| crystal | space group | method | result | experiment |
|---|---|---|---|---|
| TlIrS2 | R-3m | r2SCAN+rVV10 | crystallographic density Dx 9.48 g/cm3; energy relative to competing phases 38 meV atom⁻¹; crystal binding energy relative to isolated atoms 4.44 eV atom⁻¹ | - |
| lead indium niobate | #146 | r²SCAN | crystallographic density Dx 8.57 g/cm3; energy relative to competing phases 28 meV atom⁻¹; crystal binding energy relative to isolated atoms 5.15 eV atom⁻¹ | - |
| Sr2CoSbO6 | P-1 | r²SCAN | crystallographic density Dx 6.06 g/cm3; energy relative to competing phases 28 meV atom⁻¹; crystal binding energy relative to isolated atoms 5.02 eV atom⁻¹ | - |
| Fe₂Ir | #139 | r²SCAN | crystallographic density Dx 12.97 g/cm3; crystal binding energy relative to isolated atoms 5.65 eV atom⁻¹; electronic DOS g(EF) 0.50 per eV per atom | - |
| titanium(IV) sulfide | #11 | GGA-PBE | crystallographic density Dx 3.46 g/cm3; crystal binding energy relative to isolated atoms 4.98 eV atom⁻¹ | TiS2 (P-3m1): density 3.22 g/cm³ (approximate), cohesive energy 4.94 eV per atom (heats of formation) |
| SrMgGe | #129 | GGA-PBE | crystallographic density Dx 3.84 g/cm3; energy relative to competing phases -97 meV atom⁻¹; crystal binding energy relative to isolated atoms 2.83 eV atom⁻¹; electronic DOS g(EF) 0.06 per eV per atom | - |
| AuTe₂Cl | #63 | r2SCAN+D4 | crystallographic density Dx 7.40 g/cm3; energy relative to competing phases 43 meV atom⁻¹ | - |
| CdAu₂SiTe₄ | #82 | r2SCAN+rVV10 | crystallographic density Dx 7.15 g/cm3; energy relative to competing phases 80 meV atom⁻¹; crystal binding energy relative to isolated atoms 3.08 eV atom⁻¹ | - |